* Ta2PdS6 [C2/m], +3% uniaxial strain along [010], other dimensions held: PBE+D3(BJ) average nearest-neighbor distance 2.408 Å, minimum first-shell distance around Ta 2.493 Å, d_max from Ta to its first coordination shell 2.592 Å
* BiSbSe2Te, freestanding sheet, +1% biaxial strain in its plane: DFT-PBE average nearest-neighbor distance 2.932 Å, out-of-plane distance between the outermost atoms 7.167 Å, minimum first-shell distance around Bi 2.892 Å, d_max from Bi to its first coordination shell 3.266 Å
* Ag2InMg [Fm-3m], on the lattice of MgAg2Cd: DFT-PBE average nearest-neighbor distance 2.909 Å, mean In-site bond distance (CN = 8) 2.909 Å
* Be12V [I4/mmm], +1% biaxial strain in the (001) plane, other dimensions held: DFT-PBEsol average nearest-neighbor distance 2.163 Å, minimum first-shell distance around V 2.543 Å, d_max from V to its first coordination shell 2.778 Å
* PtSe4Ti, freestanding sheet, on the lattice of SnPtSe4: DFT-PBE average nearest-neighbor distance 2.578 Å, out-of-plane distance between the outermost atoms 2.824 Å, mean Ti-site bond distance (CN = 6) 2.628 Å
* TaNbW2S8 [Cmmm], +3% shear strain between [001] and [100]: DFT (LDA) average nearest-neighbor distance 2.361 Å, minimum first-shell distance around W 2.292 Å, d_max from W to its first coordination shell 2.438 Å
* Ag2TmY [Fm-3m], +1.5% biaxial strain in the (111) plane, other dimensions held: DFT-PBE average nearest-neighbor distance 3.158 Å, minimum first-shell distance around Y 3.159 Å, d_max from Y to its first coordination shell 3.201 Å
* Ir7Pt [Cmmm], +2.4% biaxial strain in the (010) plane, other dimensions held: DFT-r2SCAN average nearest-neighbor distance 2.758 Å, minimum first-shell distance around Pt 2.777 Å, d_max from Pt to its first coordination shell 2.798 Å
* Cr6CdGe [Pm-3], +1.6% biaxial strain in the (001) plane, other dimensions held: DFT-PBEsol average nearest-neighbor distance 2.223 Å, minimum first-shell distance around Cr 2.078 Å, d_max from Cr to its first coordination shell 2.121 Å
* Al4GaN6Y [Cm], +4.5% biaxial strain in the (100) plane, other dimensions held: DFT-PBEsol average nearest-neighbor distance 1.961 Å, minimum first-shell distance around Ga 1.954 Å, d_max from Ga to its first coordination shell 2.074 Å
* CuNiPdSn [F-43m], on the lattice of AgCuNiSn: DFT-PBEsol average nearest-neighbor distance 2.686 Å, mean Pd-site bond distance (CN = 8) 2.686 Å
* In6S2Se3Te, freestanding sheet: DFT-PBEsol average nearest-neighbor distance 2.609 Å, out-of-plane distance between the outermost atoms 5.532 Å, unit-cell parameter a 6.913 Å, mean In-site bond distance (CN = 4) 2.668 Å